Formula; Space group; System; Functional; Remark; Result
Rb₂In₂PbSn; No. 99; +3.6% shear strain between [001] and [110]; HSE06; -; lowest optical phonon at the zone centre (negative if imaginary) 27.68 cm⁻¹
CaCuRuGe₂; No. 119; -; r2SCAN; -; theoretical band gap 0.00 eV
Cs₂LiTlCl₆; No. 225; +1% biaxial strain in the (001) plane; r2SCAN; without LO-TO splitting; top optical phonon 261 cm-1
La₃As₂Bi; No. 164; on the lattice of Y3As2Bi; PBEsol; without LO-TO splitting; top optical phonon 207 cm-1